Simulation summary

- Ge, N–C complex (NGe–CGe), spin state with total moment 0 μB for defect charge -1 and 1 μB for defect charge -2, metastable form of the defect at charge -1: r2SCAN + one-dimensional multiphonon theory with HSE06 coupling (remark: it has rearranged away from the named sites; one charge is never the lowest (negative U); depends on the cell's size; other routes probably dominate; such values missed their lab check badly, and real capture can be far faster) direct MPE electron capture cross section at 300 K (initial charge -1) 5e-17 cm²
- alpha-Al2O3 [R-3c], Ga on Al's site next to interstitial Cu, charge +3, spin 1, about C1 symmetry, nucleus: Cu with 6 O at 1.90 to 1.92 Å and 1 Al at 2.28 Å, part of the defect and with the most spin: r2SCAN on HSE06 geometries Voronoi spin population of the atom 0.945 electrons
- Hf0.5Zr0.5O2:La,Ta (6.25 and 6.25 cat%, respectively) in the monoclinic P21/c phase, εxx = εyy = 0% referred to the polar phase's (001) plane, this phase's own lowest-energy orientation, one SQS realization, Hf14Zr14La2Ta2O64: PBEsol (remark: not checked against measurements) relative energy (polar Pca2_1 film = 0) -31.4 meV per formula unit
- isolated Ag adatom on Ir(111) under 1.5% biaxial compressive strain: transition-state theory on RPBE with r2SCAN+rVV10's prefactor (remark: not checked against measurements) adatom hop rate per path along the easy diffusion direction at 25 °C 5.9e+10 s⁻¹
- orthorhombic Hf0.5Zr0.5O2(100) on amorphous SiO2, Zr atom (bonded to 7 O at 2.10 to 2.27 Å; 2.8 Å from the defect's centre; 4.1 Å into the orthorhombic Hf0.5Zr0.5O2 from the interface) at interstitial H (charge +1; 3.9 Å into the orthorhombic Hf0.5Zr0.5O2 from the interface) in a stack: HSE06 ΔSCF (remark: atoms' shifts narrowly missed their lab check; one small model of the interface; the alloy is an ordered stand-in) Zr 3d core-level shift from the average line within undefected orthorhombic-phase Hf0.5Zr0.5O2 0.33 eV
- amorphous mixed oxide of indium, gallium and zinc in the atomic proportions 1:3:2, Ga atom (bonded to 4 O; 3.55 Å from the defect) at interstitial H (charge +1; as a hydroxyl; nearest metals Zn at 2.2 Å, Zn at 2.4 Å, In at 2.6 Å, Zn at 2.6 Å and Ga at 2.9 Å): HSE06 on r2SCAN geometries (remark: such values missed their lab check; a learned potential made the glass) ⁷¹Ga quadrupolar coupling constant C_Q -14.0 MHz
- pristine TiN (100) facet, O atom (in C9H21O3Ti; bonded to C and Ti, and to Ti of the surface; one of 3 alike) of the adsorbed product of the step Ti(OiPr)4 → Ti(OiPr)3* + OiPr*, θ = 0.86 nm⁻²: r2SCAN ΔSCF on r2SCAN+rVV10 geometries (remark: its lab check passed, but had no case like this; not fully relaxed in its magnetic state; the product may have lower forms; the hole is probably overscreened in this small cell) BE(O 1s) relative to the Fermi edge with single-line experimental calibration 532.31 eV
- baddeleyite (O2Zr), As replacing O (AsO), 3-coordinate O site, mean O–Zr bond length 2.09 Å, spin-only moments 0 μB (charge +7) and 1 μB (charge +6): r²SCAN (remark: it has rearranged away from the named sites; one charge is never the lowest (negative U); an unsure charge correction; the host also self-traps holes; such energies were too low in their lab check) vertical photoionisation energy for hole release from charge state +7 3.40 eV
- GaN, Ca–B complex (CaGa–BGa), overall spin moment 1 μB when the defect charge is 0, 0 μB when it is -1: DD-r2SCAN (remark: such values missed their lab check) classical (Franck-Condon) emission energy for radiative electron capture at charge 0 1.55 eV, vertical optical ionization energy, electron to the conduction band, initial charge state -1 3.06 eV, vertical luminescence energy for valence-band hole capture, initial defect charge -1 0.63 eV, vertical photoionisation energy for hole release from charge state 0 2.14 eV
- Si2H6 on Ni/Si-terminated NiSi(111) with 1.9 Me-amd nm⁻² preadsorbed, 1.54 nm² cell, Me-amd: N,N'-dimethylacetamidinate: rev-vdW-DF2 (remark: this method missed its lab check on clean surfaces; an adsorbed state may be short-lived; the search may have missed a lower arrangement of the layer; the clean surface's cell may differ in width; it binds differently on the clean surface) ΔE_ads relative to the clean surface (positive = weaker adsorption) -0.02 eV
- A-type La2O3, Y–Al complex (YLa–AlLa), charge 0, atom: O with 1 Al at 1.79 Å, 2 La at 2.49 to 2.51 Å and 1 Y at 2.60 Å, 1.8 Å from the defect: r2SCAN ΔSCF (remark: such values missed their lab check) O 1s core-level shift relative to the same site in the perfect crystal 0.43 eV, O 1s core-level shift with respect to the site-averaged pristine bulk value 0.56 eV, O 1s BE shift due to initial-state effects, relative to the same lattice site in the pristine bulk 0.07 eV, final-state term of the O 1s CLS (referenced to the equivalent site in the defect-free bulk) 0.36 eV
- RuO4 adsorbed on CsCl-type RuSi(110), Ru/Si termination, Si precoverage 14.4 nm⁻², in-plane cell area 0.97 nm²: r2SCAN+rVV10//rev-vdW-DF2 (remark: the same calculation in rev-vdW-DF2 missed its lab check on clean surfaces; the surface itself rearranges; the layer rearranges into a higher form than its reference, and a lower one may exist; it may split as it lands) adsorbate binding energy (negative = attractive) -9.18 eV, ΔE_ads relative to the clean surface (positive = weaker adsorption) -3.74 eV
- low-k OSG Si-C scission by 2 HF (aqueous, cluster model Si(OH)F2-CH3), 3 additional explicit water molecules, 1 M preassociated etchant, associative pathway: ωB97M-V/C-PCM//B3LYP-D4 (remark: this method missed its lab check; B3LYP-D4 and ωB97M-V disagree, so the saddle may be misplaced) free energy of activation ΔG_act (25 °C, max. rise from reactants or any prior minimum) 158.0 kJ mol⁻¹, log10 of the reaction rate per bond in 1/s from the Eyring equation at 25 °C with the preassociated etchant complex at 1 M -14.9
- amorphous mixed oxide of indium, gallium and zinc in the atomic proportions 5:1:6, O atom (bonded to 1 In, 1 Ga and 2 Zn; to 1 In and 3 Zn without the defect; 3.34 Å from the defect) at an O vacancy (charge +2; the missing O was bonded to 4 Zn; nearest metals Zn at 2.0 Å, Zn at 2.1 Å, Zn at 2.1 Å, Zn at 2.3 Å and Ga at 3.3 Å): r²SCAN (remark: such values missed their lab check; a learned potential made the glass; the sign means little, as η is near 1) ¹⁷O quadrupole coupling constant (C_Q) 2.38 MHz, electric-field-gradient (EFG) asymmetry η 0.92
- an O vacancy near the interface of GeO2 on Ge(001), 5.1 Å into the amorphous GeO2 from interface 2, total charge 0, reaction: Ge-Ge + H2O → Ge-OH + H-Ge: RPBE (remark: one path at one site in one model; may include a change elsewhere in the stack; the top is that of the reactants' approach, before the bond breaks; not checked against measurements) transition-state energy relative to the isolated neutral site and gas-phase H2O 0.53 eV
- (CH3)3CN dissociation step Mo((CH3)3CN)2(N(CH3)2)2* → Mo((CH3)3CN)(N(CH3)2)2* + (CH3)3CN* on Mo(110), CO precoverage 4.6 nm⁻², in-plane cell area 1.75 nm²: optB88-vdW//rev-vdW-DF2 (remark: the same calculation in rev-vdW-DF2 missed its lab check on clean surfaces' barriers; any barrier to entering the layer is left out) energy of the activated complex relative to the reactant in the gas phase -4.32 eV
- RuAl-on-RuAl(100) thermal ALD (Al-terminated starting surface, RuF5 pulse, then Al(CH3)2Cl pulse, then H2 pulse), doses: 10 Pa for 2 s then 100 Pa for 10 s then 100 Pa for 10 s, with 5 s purges: a mean-field microkinetic model on optB88-vdW//rev-vdW-DF2 (worse than guessing on published processes) (remark: this model missed its lab check; saturation is unsure, as dense layers rebuild the surface; self-limited growth, off the film's composition, with solid C favoured; the amount may depend on the film's assumed reach; not yet steady) net areal density of Al atoms added per cycle at 400 °C 4.0 atoms/nm², net areal density of Ru atoms added per cycle at 400 °C 2.0 atoms/nm²
- 6-atom Mg cluster on α-cristobalite SiO2(101) at 4.9 F nm⁻², before reaction with the surface: rev-vdW-DF2 (remark: the same calculation in r2SCAN+rVV10 missed its lab check; the flat form isn't level) total energy difference, heaped or upright configuration minus flat-lying configuration -0.45 eV
- clean amorphous HfO2 surface, F atom (bonded to Hf of the surface) of reacted HF (split into F (on Hf) and H (on O)), θ = 0.84 nm⁻²: r2SCAN+rVV10 (remark: one small patch, and a learned potential made the glass; other products may be lower) adsorbate–surface F–Hf bond length 1.91 Å, vertical position with respect to the top non-H surface atom prior to adsorption 0.1 Å
- reaction AlCl3* → AlCl2* + Cl* on Al/Sc-terminated Al3Sc(111) precovered with 2.5 (MeCp) per nm², in-plane cell area 2.03 nm²: harmonic transition-state theory on RPBE//rev-vdW-DF2 (remark: the saddle has no imaginary mode on a rigid slab; the surface itself rearranges; the layer rearranges into a higher form than its reference, and a lower one may exist; may include a further rebuilding of the surface; may be too fast, as any rise to the separated fragments isn't counted) common logarithm of the reaction probability per surface collision from the gas phase at 300 °C, layer blocking not included -6.9
- substitutional indium on an tungsten site in a-Ni55W45, averaged over the different sites: RPBE on r2SCAN geometries (remark: not checked against measurements; a learned potential made the glass; only 1 site gave a value) formation energy of the substitutional atom, bulk In and W references 1.00 eV
- gas-phase dissociative electron attachment e⁻ + Mg(NHMe)(NEtMe) → Mg(NEtMe)⁻ + NHMe: r2SCAN-D4//ωB97X-D3(BJ) (remark: not checked against measurements) thermochemical reaction threshold ΔE(0 K) 1.90 eV
- Si0.5Ge0.5(100)-(2×1), with one H on each dimer atom, band of the antisymmetric C-H stretch of CH2 bonded to C and N (one mode per cell) at the reacting site after the step Si-H* + Hf(NEtMe)4 → Si-Hf(NEtMe)3* + HNEtMe, 1.2 nm² cell: r2SCAN+rVV10 (remark: one random arrangement of the alloy; the product may have lower forms) harmonic normal-mode frequency 2939 1/cm, anharmonicity-corrected wavenumber (Morse model) 2804 1/cm, harmonic wavenumber after deuteration (H → D) 2180 1/cm
- indium gallium oxide (amorphous, 1 In per 5 Ga), Ga atom (bonded to 4 O; 2.65 Å from the defect) at interstitial H (charge -1; as a hydroxyl; nearest metals Ga at 2.3 Å, Ga at 2.5 Å, Ga at 2.6 Å, Ga at 2.7 Å and Ga at 2.9 Å): HSE06 on r2SCAN geometries (remark: such values missed their lab check; a learned potential made the glass; metals trap two of the electrons, and in HSE06 such forms are almost never as stable as charge +1; includes a lasting rearrangement of the glass) ⁷¹Ga quadrupolar coupling constant C_Q 17.5 MHz